Calculations on the O$_{\mathrm{N}}$ defect (next to 4 Ga) in Ga$_{5}$AlN$_{3}$P$_{3}$ (P3m1) (substitution level 1/12) with PBEsol (remark: doubtful) yield a substitution energy E$_{sub}$ of -1.68 eV. With PBEsol+D3(BJ), we obtain for a (110)-oriented surface of B1 magnesium oxide (10.5 Å slab) a calculated band gap of 2.09 eV. Experimentally, bulk MgO (Fm-3m) has a band gap of 7.6 eV. With PBE, we obtain for Hf$_{2}$ZrTiO$_{8}$ (P2) a calculated band gap of 2.98 eV. With PBEsol, we obtain for a (0001)-oriented film of silica (thickness ≈ 7 Å, Se substituted for the outermost O) an ionization potential of 6.43 eV. With SCAN, we obtain for the (100) surface of γ-TiCu (P4/nmm) (9.4 Å film) a near-Fermi-level density of states (DOS, window half-width ≈ 0.2 eV) of 0.785 states/eV per atom. With HSE06, we obtain for a (10$\bar{1}$1)-oriented surface of hexagonal sodium antimonide (8.3 Å slab) an ionization potential of 3.09 eV. In experiments on Na3Sb (P63/mmc), the ionisation energy is 3.1 eV (film, effective photoemission threshold of photocathode). Calculations on TiSe$_{2}$O$_{6}$ (P2$_{1}$/c) with B3LYP yield a calculated band gap of 4.27 eV. Calculations on a (001)-oriented surface of monoclinic gallium oxide (11.3 Å slab) with r2SCAN yield an electron affinity χ of 5.30 eV. In the lab, Ga2O3 (C2/m) shows an electron affinity of 4 eV (approximate).